short-circuited TaN(111)/ZrO2(001)/TaN(111) capacitor with a polar Pca2_1 film and Ta-terminated electrodes, 8 cation planes thick, rock-salt TaN strained to fit the film, abrupt single-domain model, polarization counted from cubic fluorite; PBEsol on r²SCAN+rVV10 geometries (remark: not checked against measurements; an electrode reconstructed); out-of-plane electric field E_z inside the film (negative if antiparallel to P) 2.9 MV/cm
non-crystalline In–Ga–Zn oxide with [In]:[Ga]:[Zn] = 5:1:3, O atom (bonded to 4 In; 2.50 Å from the defect) at interstitial H (charge -1; as H on metal; nearest metals In at 2.0 Å, In at 2.1 Å, In at 2.3 Å, Zn at 2.8 Å and Ga at 3.4 Å); HSE06 on r²SCAN geometries (remark: such values missed their lab check; a learned potential made the glass; usually not the lowest form at this charge); C_Q (e²qQ/h) of ¹⁷O -2.42 MHz
displacement of 2 H2O from [Ge(H2O)4]²⁺ by Cl⁻ to yield [GeCl(H2O)2]⁺ in water; LC-ωPBE-D3(BJ)/SMD//B3LYP-D4 with no outer waters (remark: the same calculation in ωB97M-V/SMD missed its lab check; the method's mean absolute error on like measurements is 8.8 log units); decadic logarithm of the complexation constant at 25 °C 16.2
wurtzite gallium(III) nitride, hydrogen-manganese pair (H_i–Mn_Ga), charge 0, C3v symmetry, local vibrational mode: the 2nd highest of 3, a bend or wag of H across its bond to N, 2-fold degenerate; HSE06 at r²SCAN's lattice (remark: may lie within the host's longitudinal optical band); ω_harm 762 cm^-1
the reaction HfNBr2* → HfBr2* + N* on Hf/N-terminated HfN(100); RPBE//rev-vdW-DF2 (remark: this method puts whole depositions too far uphill; the program warned about an electronic state); reaction energy at infinite separation of the adsorbed species 2.43 eV
AlN(0001) with 3/4 ML NH2 and 1/4 ML NH3 on the top-layer Al atoms, MoOF4 adsorbed, 1.00 nm² cell; transition-state theory on optB88-vdW//r²SCAN+rVV10 (remark: not checked against measurements; includes a surface proton's move; the polar slab has an unscreened field); Arrhenius activation energy of molecular desorption at 250 °C 0.95 eV; log10 of the rate constant for non-dissociative desorption in s⁻¹ at 150 °C 7.2; log10 of the rate constant for non-dissociative desorption in s⁻¹ at 250 °C 9.3; log10 of the rate constant for non-dissociative desorption in s⁻¹ at 350 °C 10.8; log10 of the rate constant for non-dissociative desorption in s⁻¹ at 450 °C 11.9
molybdenum (No. 229), free-standing 0.95 nm thick (100) film, 6 atomic layers, 300 K, current along [001]; PBEsol on rescaled r²SCAN geometries (remark: not checked against measurements); ballistic Landauer conductance per unit width at μ − E_F = -0.2 eV 14.9 G₀/nm; ballistic Landauer conductance per unit width at μ − E_F = -0.1 eV 14.5 G₀/nm; ballistic Landauer conductance per unit width at μ − E_F = +0.1 eV 11.2 G₀/nm; ballistic Landauer conductance per unit width at μ − E_F = +0.2 eV 9.38 G₀/nm
Si(100)-2×1 surface saturated with H–Si–Si–OH dimers, all oriented the same way within a row, C atom (in C12H33HfN4; bonded to 3 H and N; one of 4 alike) of reacted Hf(NEtMe)4 (turned into C12H33HfN4 (with H from the slab, on O)), coverage 0.42 per nm²; r²SCAN ΔSCF on r²SCAN+rVV10 geometries (remark: not checked against measurements; other products may be lower); C 1s core-level shift relative to C bonded to 3 H and one N in gas-phase Hf(NEtMe)4 -1.26 eV; initial-state C 1s binding energy shift with respect to C bound to 3 H and N in gaseous TEMAH 0.15 eV; final-state contribution to the C 1s core-level shift relative to C bonded to 3 H and N in gas-phase Hf(NEtMe)4 -1.41 eV
bare Pnma-NiSi(010) (shortest cell edge along b), Zn atom (in CH3Zn; bonded to C, and to 2 Si and 2 Ni of the surface) of reacted ZnMe2 (split into CH3Zn (on Ni and Si) and CH3 (on Si)), coverage 0.89 per nm²; r²SCAN+rVV10 (remark: the thin slab distorts; the surface is metastable, as it has a lower form; other products may be lower); d_Zn-C 2.05 Å; length of the shortest bond from zinc to surface silicon 2.37 Å; largest Zn(adsorbate)–Si(surface) bond distance 2.57 Å; length of the shortest bond from zinc to surface nickel 2.45 Å; largest Zn(adsorbate)–Ni(surface) bond distance 2.76 Å; height along the surface normal, measured from the adsorbate-free slab's topmost heavy atom 1.1 Å
gas-phase reaction NH3 + SiF(OSiH3)3 → HF + Si(NH2)(OSiH3)3, second reactant: a molecular model of a fluoride; surface modeled: silica; CCSD(T)//ωB97X-D3(BJ) (remark: not checked against measurements); activation enthalpy ΔH‡ at 298 K for the singlet pathway from isolated reactants 102.0 kJ/mol
a-InGaZnO4 (low density, 5.53 g/cc), Zn atom (bonded to 4 O at 1.90 to 2.09 Å), defect-free, quenched sample 8; r²SCAN with semicore states (remark: such values missed their lab check; a learned potential made the glass); electric quadrupole interaction constant C_Q(⁶⁷Zn) 37.1 MHz
HfO2/nitrided SiO2 on Si(001), O atom (bonded to 2 Si at 1.65 to 1.71 Å with an angle of 142°; 2.9 Å from the defect's centre; 1.2 Å into the amorphous SiO2 from the Si/SiO2 interface at the channel's upper face) at a Si dangling bond (backed by three Si) (charge 0; spin moment 1 μB; 1.1 Å into the Si from the Si/SiO2 interface at the channel's upper face) in a stack; HSE06 ΔSCF (remark: atoms' shifts narrowly missed their lab check; one small model of the interface; the mean of any spin-split line); O 1s core-level shift (CLS) referenced to the mean binding energy within the a-SiO2 on the channel's upper side in the absence of the defect -0.71 eV
fluorinated α-Al2O3(0001) with 15.3 F/nm², reaction AlBr2* + F* + SiBr4(g) → AlBr3* + SiFBr3(g) at a top Al atom (originally bonded to 3 O and 3 F), 1.37 nm² cell; HSE06-D3(BJ)//r²SCAN+rVV10 (remark: not checked against measurements; a state may be metastable); reaction energy of the ligand's uptake 0.73 eV
a-SiN:H with 20 at.% H (Si44N62H26 model), reaction Si-H + HBr → Si-Br + H2 of one molecule with one Si-H bond, at one 1.48 Å bond picked for a low transition state, with the attacked Si bonded to H at 1.48, N at 1.72, N at 1.73 and N at 1.75 Å, and the leaving H to 1 Si; PBE0-D3(BJ) on r²SCAN+rVV10 geometries (remark: barely checked against measurements; the glass is a bond-switching model; probably about 0.2 eV too low, to judge by coupled cluster on molecules); transition-state energy relative to the gas-phase molecule and pristine glass 0.76 eV; barrier height from the molecule's lowest-energy configuration adjacent to the bond 1.54 eV
gas-phase dissociation InH2Et → InHEt + H; CCSD(T)//ωB97X-D3(BJ) (remark: not checked against measurements); dissociation energy at 0 K 3.01 eV
Ru(PF3)3/Ru(0001) adsorption system; rev-vdW-DF2 (remark: this method missed its lab check; some starts fell apart, so it may be short-lived); formation energy w.r.t. Ru(s) + HF(g) + PH3(g) + H2(g) -7.51 eV
isolated system of one neutral beryllium atom and one neutral nitrogen atom, lowest electronic state found, head-on collision, by centre-of-mass energy; scalar-relativistic CCSD(T) (remark: not checked against measurements); apsis of the collision at 1 eV 1.166 Å; apsis of the collision at 3 eV 1.072 Å; apsis of the collision at 10 eV 0.924 Å; apsis of the collision at 30 eV 0.738 Å; apsis of the collision at 100 eV 0.4751 Å; apsis of the collision at 300 eV 0.3053 Å
Mo/N-terminated β-Mo2N(001) with adsorbed MoNBr2; RPBE//rev-vdW-DF2 (remark: the same calculation in rev-vdW-DF2 missed its lab check; some starts fell apart, so it may be short-lived); formation energy w.r.t. Mo(s) + HBr(g) + NH3(g) + H2(g) -2.00 eV
gaseous MnO(OH)2⁺, triplet, cation of: dihydroxooxomanganese; B2GP-PLYP-D3(BJ)//ωB97X-D3(BJ) (remark: the singlet is spin-contaminated, so the true gap is probably about twice this; a ground state's spin is unsure); electronic energy of the singlet state with respect to the triplet state -1.58 eV
ferroelectric LN (No. 161), tantalum in an interstitial position; HSE06 hybrid DFT (remark: a lower state may be missing; spin-orbit coupling matters here, and is left out; less sure for a partly filled d or f shell; an unsure finite-size correction; a charge may not be stable; the host's gap is unsure; the guest may have taken a host atom's site; this method missed its lab check); (4+/5+) CTL above the VBM 4.19 eV; (4+/5+) CTL below the CBM 1.04 eV
an isolated pair of neutral Zr and Au atoms, lowest electronic state found, relative to the separate atoms; scalar-relativistic r²SCAN (remark: not checked against measurements); interaction energy at a separation of 0.35 Å 10626.9 eV; interaction energy at a separation of 0.4 Å 7313.9 eV; interaction energy at a separation of 0.45 Å 5117.3 eV; interaction energy at a separation of 0.5 Å 3631.3 eV; interaction energy at a separation of 0.6 Å 1968.6 eV; interaction energy at a separation of 0.7 Å 1145.8 eV
zinc-blende AlAs (F-43m), interstitial H, in the growth that favours it most, with chemical potentials relative to the elements of -0.71 eV for H; r²SCAN with HSE06 band edges (remark: not checked against measurements); E_form at the VBM (q = +1) 1.13 eV; E_form at the VBM (q = -1) 3.19 eV; defect formation energy at mid-gap 2.15 eV
clean InP (110) facet, reaction Bi (adatom) + P (top layer) → Bi (top layer) + P (adatom) (an adatom's exchange into the top layer), 1.47 nm² cell; RPBE//r²SCAN+rVV10 (remark: not checked against measurements); reaction energy ΔE 0.58 eV
the aqueous conversion of [PbF3]⁻ (trigonal pyramidal, singlet) to [PbF3(H2O)2]⁻ (square pyramidal, singlet), balanced by liquid water; ωB97M-V/SMD//B3LYP-D4 with 12 explicit outer waters and a learned potential's vibrations (remark: not checked against measurements; unsure by about 10 kJ/mol); ΔG° at 25 °C 24.0 kJ/mol
gaseous CH3C(CH2)(CH3)OH; ωB97M-V//ωB97X-D3(BJ) (remark: not checked against measurements); adiabatic EA 0.65 eV
(111) surface of cubic bixbyite In2O3, initially clean, following adsorption of 3.4 HCl nm⁻², reaction HCl(g) → HCl(surface, split or whole), 1.78 nm² cell; RPA@PBEsol//r²SCAN+rVV10 (remark: not checked against measurements); integral reaction energy at this coverage, averaged from zero coverage -1.79 eV
gas-phase reaction AgCl(NH3) → AgCl + NH3; PBE0-D3(BJ) (remark: not checked against measurements); DH_298 (bond dissociation enthalpy) 124.2 kJ/mol; reaction entropy change at 298 K, 1 bar 136 J/(mol K)
dissociative ionization of gas-phase ClOF by electron impact to give ClF⁺ + O + 2e⁻; PBE0-D3(BJ)//ωB97X-D3(BJ) (remark: not checked against measurements); thermochemical threshold at 0 K 14.23 eV
gaseous Ru(allyl), name: (allyl)ruthenium; PBE0-D3(BJ)//ωB97X-D3(BJ) (remark: not checked against measurements; a ground state's spin is unsure; lacks the spin-orbit correction); adiabatic EA 0.39 eV
Li adatom on free-standing 1L 1H-TaS2 with one V_Ta point defect, at the transition state for passing through; rev-vdW-DF2; vertical distance from the sheet midplane 2.43 Å; QTAIM charge of Li 0.88 e; atomic moment of lithium by Hirshfeld analysis 0.01 Bohr magnetons; total magnetic moment 0.46 Bohr magnetons; nearest-neighbor Li–S distance 2.29 Å; sheet deformation energy 0.63 eV
aqueous cleavage of the Si-O bond of Si(CH2Cl)(OH)2-OSiH3 (a cluster model of a low-k film or a silane's monolayer) by water, 3 further explicit waters, in pure water, associative path; LC-ωPBE-D3(BJ)/SMD//B3LYP-D4 (remark: this method missed its lab check); relative Gibbs energy of the pre-reactive complex (25 °C, separated reactants as zero) 12.4 kJ/mol; Gibbs free energy at 25 °C of adduct intermediate Int1 referenced to the infinitely separated reactants 92.8 kJ/mol; second-intermediate free energy referenced to the free reactants (adduct, 25 °C) 81.5 kJ/mol; Gibbs free energy of the product complex relative to the separated reactants at 25 °C 27.4 kJ/mol
4H-SiC (P63mc), Cu on Si's site, 4H polytype, charge +1, spin 1, on the hexagonal site of Si, about C1 symmetry, nucleus: Si with 4 C at 1.87 to 1.89 Å, 1.87 Å from the atom with the most spin; PBEsol on HSE06 geometries; ∫(ρ↑ − ρ↓) dV over the atom's Voronoi cell 0.011 electrons